ordered Ge₀.₈₇₅Si₀.₁₂₅ (Amm2) was studied in Tersoff (force field) (remark: without LO-TO splitting), where its highest-frequency Γ mode without LO–TO splitting equals 419 cm^-1.
AlTaO4 (P1) (Cm order with 62% unlike pairs) was studied in PBE, where its computed electronic band gap equals 3.72 eV.
MnZnTe2 (P-3m1) was studied in PBEsol (remark: not the ground state), where its magnetization M equals 1.11 μB/atom.
Ga₄Ru₃ (C2/m) was studied in PET-MAD-S 1.6 (machine-learned potential), where its compression modulus equals 119 GPa.
ZrI4 (P-43m) was studied in r2SCAN+D3(BJ) (remark: without LO-TO splitting), where its highest-frequency Γ mode without LO–TO splitting equals 250 cm^-1.
PdPTe (Cm) (under uniaxial strain of +2% in the [100] direction) was studied in LDA, where its distance from tellurium to the furthest atom in its first coordination sphere equals 2.765 Å and its mean transverse normal strain equals -0.738 %.
Within HSE06@PBE, ordered Cd₀.₅Zn₀.₅O (Pmn2₁) is found to have a computed min. direct gap of 1.464 eV.
MnPd2Ni (Pmm2) was studied in optB88-vdW, where its magnetization M equals 1.12 μB/atom.